| Crystal | Symmetry | Method | Result |
|---|---|---|---|
| rhombohedral AlSi8As | R3m, rhombohedral | r²SCAN+rVV10 | κL along the highest-κ direction at 300 K (r2SCAN, BTE) 70.86 W/mK |
| Be2SiC2 | P63mc | r²SCAN | bulk modulus B0 183 GPa |